First-principles data

Within r2SCAN ΔSCF on r2SCAN+rVV10 geometries, a surface Al atom (bonded to 3 N, and to O of the adsorbate; 1.8 Å below the adsorbate-free surface's top heavy atom; Al-N 1.86 to 1.88 Å, Al-adsorbate O 1.93 Å) beside intact adsorbed acetylacetone (enol) on F/AlN(0001) at θ = 0.75 F per surface Al (adsorbate coverage of 1.00 per nm²) (remark: its lab check passed, but had no case like this; the slab has an unscreened polarization field; the slab's own field lowers the top's lines by roughly 0.55 eV against the substrate's; a bond of the surface opens) is found to have an aluminum 2p3/2 core-electron binding energy shift (ΔCEBE) from the same level in the substrate of 0.46 eV and an Al 2p3/2 core-level shift excluding final-state screening, relative to the same line of the substrate of 0.26 eV.
An Al atom (in C2H5Al; bonded to C, and to 3 O of the surface) of the adsorbed product of the step O-H* + O-AlEt2* → (O)2AlEt* + C2H6 (earlier: AlEt3 monomer binds at O-H and loses Et as C2H6) on InGaZnO4 (amorphous, 6.9 surface OH per nm²) (adsorbate coverage of 0.86 per nm²) was studied in PBEsol ΔSCF on r2SCAN+rVV10 geometries (remark: not checked against measurements; one small patch, and a learned potential made the glass; the surface is metastable, as it has a lower form; the product may have lower forms), where its Al 2p3/2 binding energy shift with respect to Al bound to 3 C in gas-phase triethylaluminum equals -1.01 eV.
Within HSE06 ΔSCF on r2SCAN+rVV10 geometries, an Al atom (bonded to 3 C, and to O of the surface) of intact adsorbed AlMe3 on bare amorphous Al2O3 (coverage 0.90 per nm²) (remark: its lab check passed, but had no case like this; one small patch, and a learned potential made the glass; at best metastable, as a reacted form is lower) is found to have an aluminum 2p3/2 core-electron binding energy shift (ΔCEBE) from the same level in the substrate of -0.99 eV.
Within HSE06 ΔSCF on r2SCAN+rVV10 geometries, an Al atom (bonded to 2 C and Cl, and to F of the surface) of intact adsorbed AlMe2Cl on β-phase Si3N4(0001) with F and NH densities of 6.0 and 6.0 per nm² (adsorbate coverage of 0.67 per nm²) (remark: not checked against measurements) is found to have a ΔE_B(Al 2p3/2) relative to gaseous Me2AlCl (reference Al bound to 2 C and Cl) of -1.40 eV.